Computed values

* BaAlNbO5 in C2/c: ωB97X computed band gap 9.7 eV
* C3 N3 V2 Zr4 in #156: PBEsol+DMFT largest lasting moment of a d shell in the paramagnet 1.392 μB, largest instantaneous moment of a d shell 2.131 μB
* Al6 Au1 Pd5 in #10, neutral aluminum vacancy defect (VAl) (next to 6 Al, 2 Au and 6 Pd), cell size N_atoms = 24: optB88-vdW density of states within about 0.4 eV of the Fermi level 0.325 states/eV per atom
* Ge5 Si6 Sn5 in #1, neutral tin-on-germanium antisite defect (SnGe) (site 1 of 5), 32-site supercell, all Δμ = 0 relative to the elemental phases: PBEsol+D3(BJ) (remark: doubtful: it includes the strain energy of another functional's geometry) formation energy -0.1 eV
* Au3 Ni3 Te8 in #166, gallium replacing gold (GaAu) (4-fold site), 1 in every 6 substituted: DFT (r2SCAN) lattice constant a 7.847 Å, lattice constant c 19.84 Å, mean distance from the doped site to its 4 nearest neighbours 2.684 Å, change in volume per atom 0.480 %
* Pb4 S2 Se3 Sn1(010) surface in #8, 8.5 Å slab: TM computed band gap 1.1 eV
* Mo2 V3 W3(010) surface in #71, 8.7 Å slab: DFT (r2SCAN) work function 4.7 eV
* K2 O7 W2(010) surface in #14, 6.9 Å slab: hybrid DFT (HSE06) mean distance to the nearest neighbour 1.963 Å, distance between the film's outermost nuclei 5.095 Å, shortest distance between two atoms 1.746 Å
* Ca2Pd3AuGa4 in C222, Sn substituting for Ga (site 2 of 3), 1 in 12: hybrid DFT (HSE06) (remark: doubtful: it includes the strain energy of another functional's geometry) substitution energy 0.2 eV
* Sr2AuSb in Fm-3m, (110) surface, 13.7 Å film: HISS+SOC ionization potential 3.4 eV
* Bi1 In2 Sb3 Te9 in #1, neutral interstitial fluorine atom (F_{i}), cell size N_atoms = 30: HSE06+D3(BJ) density of states within about 0.4 eV of the Fermi level 0.253 states/eV per atom
* Cd3 Se2 Te3 Zn2(100) surface in #44, 8.7 Å slab: DFT-LDA electron affinity 4.3 eV
* V2CS2 in R-3m, As substituting for S, 1 in 14: vdW-DF3-opt1 density of states within about 0.4 eV of the Fermi level 0.382 states/eV per atom
* C4 Mo1 Nb1 Ti2(11-20) surface in #166, 7.7 Å slab: PET-OMAD-S (machine-learned potential) surface energy 3.4 J/m²
* In2AlSb3 in Pmmn, (001) surface, 10.5 Å film: hybrid DFT (HSE06) (remark: doubtful: it includes the strain energy of another functional's geometry) surface energy 0.3 J/m²
* Al1 As2 Ga4 In1 N4 in #1: DFT (r2SCAN) hole mass (harmonic mean over directions) 0.939 m_e, energy of mixing from InGa4AlN6 and InGa4AlAs6 in the P3 structure 141.4 meV/atom